First-principles data

Crystal, System, Method, Remark, "Log10 of the reaction probability per collision from the gas (300 °C, if the layer doesn't block it)"
step CH₃OH* → CH₂OH* + H* on DMBD-precovered Ru(0001) (1.3 DMBD/nm²), "1.59 nm² cell, dmbd: 2,3-dimethylbutadiene", harmonic transition-state theory on rev-vdW-DF2, this method missed its lab check on clean surfaces' barriers; any barrier to entering the layer is left out, -3.6
decomposition of adsorbed Al(CH₃)₃ to adsorbed Al(CH₃)₂ and adsorbed CH₃ on Mo(321) with 6.3 preadsorbed Br atoms per nm², 1.11 nm² cell, harmonic transition-state theory on rev-vdW-DF2, "this method missed its lab check on clean surfaces' barriers; may be too fast, as any rise to the separated fragments isn't counted", -3.0